Within LDA, ordered Ga0.25Al0.75Sb (P-4m2) is found to have a conduction-band effective mass of 0.14 m0. CaSn2O5 (C2/c) was studied in r2SCAN, where its conduction-band effective mass equals 0.32 m0.